r²SCAN+rVV10 gives a surface O atom (bonded to H and Hf, and to Al of the adsorbate; level with the adsorbate-free surface's top heavy atom) beside the adsorbed product of the step O-H* + AlCl3 → O-AlCl2* + HCl on amorphous HfO2 bearing 6.7 OH groups per square nanometer (adsorbed at a surface density of 0.84 × 10¹⁴ per cm²) (remark: one small patch, and a learned potential made the glass; the product may have lower forms) a bond length d(O-H) of 0.96 Å, a bond length d(O-Hf) of 2.19 Å and a surface–adsorbate O–Al bond length of 1.82 Å.
r²SCAN+rVV10 gives a surface O atom (bonded to H and 2 Zn; donating an H bond to O; 0.2 Å above the adsorbate-free surface's top heavy atom; one of 2 alike) beside intact adsorbed N2H4 on hydroxylated wurtzite ZnO(0001) with a bridging OH density of 5.6 × 10¹⁴ cm⁻² (adsorbed at a surface density of 0.92 × 10¹⁴ per cm²) (remark: the slab has an unscreened polarization field; a bond of the surface opens) a bond length d(O-H) of 0.97 Å, a min. O-Zn bond distance of 2.04 Å, a maximum bond distance r_max(O–Zn) of 2.05 Å and a d(H···O) of the donated H-bond of 2.22 Å.
r²SCAN+rVV10 gives an O atom (bonded to H and C, and to La of the surface; donating an H bond to O) of intact adsorbed iPrOH on pristine hexagonal La2O3(0001) (adsorbed at a surface density of 0.83 × 10¹⁴ per cm²) a bond length d(O-H) of 1.00 Å, a bond length d(O-C) of 1.43 Å, an O(adsorbate)-La(surface) bond distance of 2.66 Å, a d(H···O) of the donated H-bond of 1.66 Å and a z coordinate relative to the highest non-hydrogen atom of the slab without adsorbate of 2.0 Å.